Calculated properties

hexagonal MoRu [P-6m2, no. 187], neutral Mo_{Ru} center, calculated in a cell of 36 atoms; r2SCAN; mean density of states in a window of roughly ±0.4 eV centred on E_F 0.955 states/eV per atom
NbW3Se8 [P-6m2], As substituting for Se (site 2 of 4), 1 in 24; GFN1-xTB (tight binding); mean density of states in a window of roughly ±0.4 eV centred on E_F 0.476 states/eV per atom
monoclinic ScZn12 [C2/m, no. 12], neutral Vac_{Zn} center (14-fold site), calculated in a cell of 26 atoms; PBEsol; mean density of states in a window of roughly ±0.4 eV centred on E_F 0.300 states/eV per atom
lonsdaleite-type Sn, Sb_{Sn} center, 1 out of 36; LDA; mean density of states in a window of roughly ±0.4 eV centred on E_F 0.231 states/eV per atom
NbTi3Si4 [Pmmm], neutral Si vacancy (site 2 of 2), 32-atom cell; PBE; mean density of states in a window of roughly ±0.4 eV centred on E_F 0.654 states/eV per atom
stumpflite (PtSb), neutral Vac_{Pt} center, calculated in a cell of 32 atoms; PBE; mean density of states in a window of roughly ±0.4 eV centred on E_F 0.472 states/eV per atom
monoclinic HfTi2TaSi8 [Pm, no. 6], neutral Vac_{Si} center (site 2 of 8), calculated in a cell of 24 atoms; r2SCAN; mean density of states in a window of roughly ±0.4 eV centred on E_F 0.272 states/eV per atom
cubic Laves phase HfFe2, Mn_{Fe} center, Mn doping level: 6.25%; PBE; mean density of states in a window of roughly ±0.4 eV centred on E_F 0.841 states/eV per atom; spin polarization near the Fermi level -1.36 %; total spin moment per cell 24.59 μB; maximum spin magnetic moment on a single atom 1.866 μB
cubic ordered Ta3Sn0.5Ge0.5 [Pm-3, no. 200], As_{Ge} center, 1 out of 4; PBE (remark: doubtful); mean density of states in a window of roughly ±0.4 eV centred on E_F 0.824 states/eV per atom
trigonal Si2CGe [P3m1, no. 156]; LDA; mean density of states in a window of roughly ±0.4 eV centred on E_F 0.171 states/eV per atom
trigonal ordered W0.5Mo0.5N [P3m1, no. 156]; LDA; mean density of states in a window of roughly ±0.4 eV centred on E_F 0.648 states/eV per atom
orthorhombic IrAgSi2 [Pmn2_1, no. 31], Co_{Ir} center, Co doping level: 25%; vdW-DF; mean density of states in a window of roughly ±0.4 eV centred on E_F 0.370 states/eV per atom